First-principles data

EAM (force field) predicts that Ti6Mo2AlCo3 (Cmmm) has a bulk modulus of 125 GPa.